Calculated properties

We ran r2SCAN with HSE06 band edges on a Sb_La center in hexagonal La2O3 (with the pure elements as reservoirs) (remark: not checked against measurements) and found that its formation energy with Fermi level in mid gap is 5.94 eV and its most stable charge with Fermi level in mid gap is 0.00 e.

We ran rev-vdW-DF2 with HSE06 band edges on a S_Te center in rhombohedral GeTe (with the pure elements as reservoirs) (remark: not checked against measurements) and found that its formation energy with Fermi level in mid gap is -0.22 eV and its most stable charge with Fermi level in mid gap is 0.00 e.

When a Cl_N center in Al7InN8 in Cm (an ordered alloy, on the 2a site with 4 Al neighbours at a mean 1.94 Å, with the pure elements as reservoirs) is calculated with r2SCAN with HSE06 band edges (remark: a lower state may be missing; not converged with the cell's size; not checked against measurements), the formation energy with Fermi level in mid gap is 1.66 eV and the most stable charge with Fermi level in mid gap is 2 e.

When Bi on Al's site in alpha-Al2O3 in R-3c (with the pure elements as reservoirs) is calculated with HSE (remark: not checked against measurements), the formation energy with Fermi level in mid gap is 9.10 eV, the most stable charge with Fermi level in mid gap is 0.00 e, the formation energy with Fermi level at valence band top (charge +2) is 3.83 eV, the formation energy with Fermi level at valence band top (charge +1) is 6.32 eV, the formation energy with Fermi level at valence band top (charge 0) is 9.10 eV and the formation energy with Fermi level at valence band top (charge -1) is 16.13 eV.

We ran r2SCAN+rVV10 with HSE06 band edges on interstitial Cl in 2H-MoS2 in P63/mmc (with the pure elements as reservoirs) (remark: a lower state may be missing; not converged with the cell's size; not checked against measurements) and found that its formation energy with Fermi level in mid gap is 2.51 eV and its most stable charge with Fermi level in mid gap is -1 e.

When a Te_C center in 4H-SiC (on the 2a site with 4 Si neighbours at a mean 1.89 Å, with the pure elements as reservoirs) is calculated with HSE (remark: a lower state may be missing; not checked against measurements), the formation energy with Fermi level in mid gap is 6.64 eV, the most stable charge with Fermi level in mid gap is 2 e and the formation energy with Fermi level at valence band top (charge +2) is 3.50 eV.

When an As_i center in InSb-I (with the pure elements as reservoirs) is calculated with rev-vdW-DF2 with HSE06 band edges (remark: an unsure finite-size correction; a lower state may be missing; not checked against measurements), the formation energy with Fermi level in mid gap is 1.74 eV and the most stable charge with Fermi level in mid gap is 1 e.

When a Zr_Ge center in GeSi3 in P-4m2 (an ordered alloy, with the pure elements as reservoirs) is calculated with r2SCAN with HSE06 band edges (remark: not checked against measurements), the formation energy with Fermi level in mid gap is 2.19 eV and the most stable charge with Fermi level in mid gap is 0.00 e.

We ran r2SCAN with HSE06 band edges on interstitial Ar in alpha-Si3N4 in P31c (with the pure elements as reservoirs) (remark: a lower state may be missing; not checked against measurements) and found that its formation energy with Fermi level in mid gap is 3.03 eV and its most stable charge with Fermi level in mid gap is 0.00 e.

We ran HSE on an O_N center in h-BN (with the pure elements as reservoirs) (remark: not checked against measurements) and found that its formation energy with Fermi level in mid gap is -0.30 eV, its most stable charge with Fermi level in mid gap is 1 e, its formation energy with Fermi level at valence band top (charge +1) is -3.06 eV and its formation energy with Fermi level at valence band top (charge -1) is 6.41 eV.

We ran rev-vdW-DF2 with HSE06 band edges on As on Ti's site in Pb2ZrTiO6 in R3m (with the pure elements as reservoirs) (remark: not checked against measurements) and found that its formation energy with Fermi level in mid gap is 6.26 eV and its most stable charge with Fermi level in mid gap is 1 e.

We ran HSE on W on Ce's site in ceria (CeO2) in Fm-3m (with the pure elements as reservoirs) (remark: a hybrid suits this metal reservoir poorly; not checked against measurements) and found that its formation energy with Fermi level in mid gap is 3.44 eV, its most stable charge with Fermi level in mid gap is 2 e, its formation energy with Fermi level at valence band top (charge +2) is -0.19 eV and its formation energy with Fermi level at valence band top (charge +1) is 2.86 eV.